Calculated properties

DFT (PBEsol) predicts that the Sn<sub>Mo</sub> defect (site 1 of 2) in tantalum molybdenum nitride (TaMoN<sub>2</sub>) (P-3m1) (1/8 substitution) (remark: doubtful: it includes the strain energy of another functional's geometry) has an energy of substitution of 4.4 eV.
rSCAN gives the Tl<sub>Pb</sub> defect in strontium lead niobium oxide (SrPbNb<sub>2</sub>O<sub>6</sub>) (Fm-3m) (1/4 substitution) (remark: doubtful: it includes the strain energy of another functional's geometry) an energy of substitution of -1.2 eV.
DFT (PBEsol) predicts that the Cd<sub>Tl</sub> defect in thallium hexafluorophosphate (R-3m) (at a (0001) biaxial strain of -1% (ordered structure's axes), site fraction 1/4) has an energy of substitution of 2.2 eV.
DFT-LDA gives the Sb<sub>W</sub> defect in niobium tungsten selenide (NbWSe<sub>4</sub>) (P-6m2) (1/4 substitution) (remark: doubtful: it includes the strain energy of another functional's geometry) an energy of substitution of 3.5 eV.
DFT (PBE) predicts that the Ge<sub>Al</sub> defect in InAlAsSb (R3m) (1/7 substitution) (remark: doubtful: it includes the strain energy of another functional's geometry) has an energy of substitution of 1.1 eV.
r2SCAN+rVV10 gives the Bi<sub>Ge</sub> defect (next to 4 Ge) in Ge<sub>2</sub>Si<sub>3</sub> (C2/m) (1/12 substitution) (remark: doubtful: it includes the strain energy of another functional's geometry) an energy of substitution of 1.8 eV.
SevenNet-l3i5 (machine-learned potential) predicts that the Cu<sub>Hg</sub> defect (site 1 of 3) in Cd<sub>3</sub>Hg<sub>3</sub>STe<sub>5</sub> (Cm) (1/9 substitution) has an energy of substitution of 0.2 eV.
r2SCAN+D4+SOC predicts that Ga substituting for Zn in MgZnO2 (R-3m) (1 in 8) (remark: doubtful: it includes the strain energy of another functional's geometry) has an energy of substitution of 1.5 eV.
PET-OMat-S (machine-learned potential) predicts that Fe substituting for W in TaWS4 (P-6m2) (1 in 4) (remark: doubtful: it includes the strain energy of another functional's geometry) has an energy of substitution of 2.4 eV.
vdW-DF-C09 predicts that Pd substituting for Ag in LiAg2Ga (Fm-3m) (1 in 16) (remark: doubtful: it includes the strain energy of another functional's geometry) has an energy of substitution of -0.8 eV.
r2SCAN+D3(BJ) predicts that the As<sub>Se</sub> defect (next to 3 Bi) in Bi<sub>3</sub>Sb<sub>3</sub>Se<sub>4</sub>Te<sub>5</sub> (P1) (1/8 substitution) has an energy of substitution of 1.1 eV.
r2SCAN+rVV10 gives the As<sub>Te</sub> defect (site 1 of 6) in W<sub>2</sub>SeTe<sub>3</sub> (Pm) (1/12 substitution) (remark: doubtful: it includes the strain energy of another functional's geometry) an energy of substitution of 0.7 eV.
DFT (PBE) predicts that the Ta<sub>Nb</sub> defect in niobium molybdenum nitride (NbMoN<sub>2</sub>) (Pmm2) (1/8 substitution) has an energy of substitution of 0.0 eV.
PET-OMAD-S (machine-learned potential) gives the Ga<sub>Sn</sub> defect (site 2 of 2) in zinc cadmium tin oxide (ZnCdSn<sub>2</sub>O<sub>6</sub>) (R3) (1/8 substitution) an energy of substitution of 0.6 eV.
DFT (PBEsol) gives the P<sub>Ge</sub> defect in Ge<sub>2</sub>SiC (P-4m2) (1/16 substitution) an energy of substitution of 0.1 eV.
DFT (PBE) gives Hg substituting for B in Na3BN2 (P21/c) (1 in 4) an energy of substitution of 5.6 eV.
DFT (PBEsol) predicts that the Se<sub>S</sub> defect (next to 1 Nb and 2 Ta) in a sheet of tantalum niobium sulfide (Ta<sub>3</sub>NbS<sub>8</sub>) (1/24 substitution) has an energy of substitution of 0.4 eV.
DFT-LDA predicts that the Ge<sub>Si</sub> defect in lithium rhodium silicide (LiRh<sub>2</sub>Si<sub>2</sub>) (P4/mbm) (1/12 substitution) (remark: doubtful: it includes the strain energy of another functional's geometry) has an energy of substitution of 0.7 eV.
DFT (PBE) predicts that the Pb<sub>In</sub> defect in L21 LuAu<sub>2</sub>In (1/8 substitution) has an energy of substitution of 0.6 eV.
PET-OMat-S (machine-learned potential) gives the Zn<sub>Si</sub> defect in vanadium cobalt silicide (VCoSi) (F-43m) (1/8 substitution) an energy of substitution of 2.4 eV.
DFT (PBE) predicts that the Cd<sub>Al</sub> defect (site 5 of 6) in Al<sub>2</sub>AsP (P3m1) (1/18 substitution) (remark: doubtful: it includes the strain energy of another functional's geometry) has an energy of substitution of 1.7 eV.
DFT (PBEsol) predicts that Sn substituting for Si (site 1 of 4) in TiTaSi4 (C2) (1 in 20) has an energy of substitution of 1.5 eV.
DFT (PBE) predicts that N substituting for S in GeSnSTe (R3m) (1 in 7) (remark: doubtful) has an energy of substitution of 2.4 eV.
revTPSS predicts that the In<sub>Ge</sub> defect in Ru<sub>4</sub>GeSi<sub>3</sub> (R3) (1/4 substitution) (remark: doubtful: it includes the strain energy of another functional's geometry) has an energy of substitution of 1.8 eV.
r2SCAN meta-GGA predicts that Mg substituting for In (next to 3 P and 1 Sb) in In4Al4P4Sb3As (R3m) (1 in 8) (remark: doubtful: it includes the strain energy of another functional's geometry) has an energy of substitution of 0.1 eV.
MACE-MPA-0 (machine-learned potential) gives the Fe<sub>W</sub> defect in WTaSe<sub>3</sub>Te (P3m1) (1/4 substitution) (remark: doubtful: it includes the strain energy of another functional's geometry) an energy of substitution of 1.0 eV.
DFT (PBE) predicts that the Hg<sub>In</sub> defect (site 2 of 2) in indium gallium aluminum antimonide (In<sub>2</sub>GaAlSb<sub>4</sub>) (P3m1) (1/8 substitution) (remark: doubtful) has an energy of substitution of 0.6 eV.
PET-OMat-S (machine-learned potential) gives the Sb<sub>Nb</sub> defect in NbSiC<sub>2</sub> (P6<sub>3</sub>mc) (1/8 substitution) an energy of substitution of 2.7 eV.
PET-MAD-S 1.6 (machine-learned potential) predicts that the Se<sub>As</sub> defect in strontium copper arsenide (SrCu<sub>4</sub>As<sub>2</sub>) (R-3m) (1/8 substitution) has an energy of substitution of -0.2 eV.
MACE-MPA-0+D3(BJ) (machine-learned potential) predicts that the Hg<sub>Al</sub> defect in scandium aluminum nitride (ScAlN<sub>2</sub>) (R-3m) (1/8 substitution) has an energy of substitution of 6.8 eV.
DFT (PBEsol) gives the Al<sub>B</sub> defect in lanthanum hexaboride (Pm-3m) (1/24 substitution) an energy of substitution of 3.8 eV.
PET-OMat-S (machine-learned potential) predicts that Ti substituting for Hf in HfZrC (Pmn21) (1 in 8) has an energy of substitution of 0.2 eV.